transition-state theory on r²SCAN+rVV10 gives WCl5 adsorbed on a full inhibitor layer of acetic acid (bound by AcOH + NH2* → C2H3O2* + NH3; 4.3 per nm²) on amorphous Si3N4 with 4.3 NH2 and 4.3 NH per nm² (1.16 nm² cell, gas at 10 Pa) (remark: not checked against measurements; one patch of a glass that a learned potential made; the slab has a lower form; with estimated vibrations) a log10 of the equilibrium fractional coverage by the intact molecule, ignoring reactions (400 °C) of -6.3.
B3LYP-D4/C-PCM predicts that the transition state in the aqueous cleavage of the Ge-Ge bond of GeH(GeH3)2-GeH3 (a cluster model of germanium) by HF (3 further explicit waters, etchant at 1 mol/L, direct path with no adduct; at this point: Ge-F forms, Ge-Ge breaks and 4 H transfers) has a Ge-Ge distance (bond to the leaving group) of 3.541 Å, a magnitude of the imaginary frequency of 207 cm-1, a Ge-F distance (forming bond) of 1.869 Å and an angle between the forming bond and the bond to the leaving group of 175 degrees.